Computed values

formula	case	method	remark	saddle-point energy relative to the isolated reactants [eV]
methylated amorphous SiO<sub>2</sub> with 2.8 Si-CH<sub>3</sub>/nm² and 1.4 OH/nm² (model of SiOCH)	reaction O-H* + Hf(NMe2)4 → O-Hf(NMe2)3* + HNMe2 (Hf(NMe2)4 = tetrakis(dimethylamido)hafnium) at a full inhibitor layer of (dimethylamino)trimethylsilane (bound by SiMe3(NMe2) + H* → SiC3H9* + C2H7N; 0.7 per nm²), slab cell with a surface area of 1.45 nm²	rev-vdW-DF2//r²SCAN+rVV10	not checked against measurements; one patch of a glass that a learned potential made; the slab may have a lower form; the top may be a constrained point on the way into the layer	-0.18
bare Ru(0001)	reaction [C4H9S]* + Ru(chd)(CO)3 → [C4H9S]Ru(chd)(CO)2* + CO (Ru(chd)(CO)3 = tricarbonyl(1,3-cyclohexadiene)ruthenium) at a full inhibitor layer of butanethiol (bound by BuSH → C4H9S* + ½ H2; 5.7 per nm²), less one molecule per cell,, 1.57 nm² cell	r²SCAN+rVV10	not checked against measurements; the top may be a constrained point on the way into the layer	2.85